First-principles data

monoclinic bismuth gallium oxide Bi3GaO6 (P2_1/c) was studied in TASK, where its theoretical widest gap near the Fermi level equals 3.139 eV and its theoretical gap between filled and empty levels equals 3.139 eV.
a (110)-oriented orthorhombic magnesium hafnium nitride MgHf3N surface (Cmcm) (9.4-Å-thick slab) was studied in BEEF-vdW (remark: doubtful: it includes the strain energy of another functional's geometry), where its surface energy equals 2.14 J/m².
A (110) film of Ti2MoMn3 (about 8 Å thick, with Re for the outermost Mn) was studied in hybrid DFT (HSE06), where its theoretical band gap equals 0.00 eV.
Within DFT-LDA, the (100) surface of Cu2In2Sb (C2/m) (12.9 Å film) is found to have a work function of 4.30 eV.
The (001) surface of Ta6Mo5Co (Immm) (20.2 Å film) was studied in DFT (r2SCAN), where its work function equals 4.72 eV.
A chromium-on-silicon substitution (Cr_Si) in beta-yttrium disilicate (16.7% Cr-doped) was studied in DFT (PBEsol), where its net spin moment of the cell equals 2 μB and its largest spin moment on one atom equals 1.521 μB.
Within DFT (PBEsol), Hf substituting for Sc in rock-salt ScN (Fm-3m) (6.25% Hf) is found to have a density of states within about 0.4 eV of the Fermi level of 0.071 states/eV per atom.
Within r2SCAN+D3(BJ), orthorhombic ZnSbI (Cmcm) is found to have a lattice constant a of 4.598 Å, a lattice constant b of 21.16 Å and a lattice constant c of 4.169 Å.
a (10-10)-oriented trigonal scandium indium nitride ScIn2N3 surface (P-3m1) (8.5-Å-thick slab) was studied in r2SCAN+D3(BJ)-ATM, where its work function equals 5.14 eV.
Within r2SCAN+D3(BJ), a carbon-on-nitrogen substitution (C_N) (next to 4 Sc and 2 Y) in monoclinic yttrium scandium aluminum nitride Y2Sc5AlN8 (C2/m) (1 in every 16 substituted) (remark: doubtful: it includes the strain energy of another functional's geometry) is found to have a substitution energy of 4.15 eV.
Sc substituting for Nb in Li3NbO4 (I-43m) (1 in 4) was studied in HSE12, where its theoretical widest gap near the Fermi level equals 3.547 eV, its theoretical gap between filled and empty levels equals 1.646 eV, its net spin moment of the cell equals 2 μB and its largest spin moment on one atom equals 0.616 μB.
Within DFT (PBEsol), orthorhombic Ta4RuRh3Ga2Al2 (Imm2) (remark: doubtful: it relaxed to a cell whose proportions differ from the given one's by over 8%) is found to have a formation energy of -0.52 eV per atom.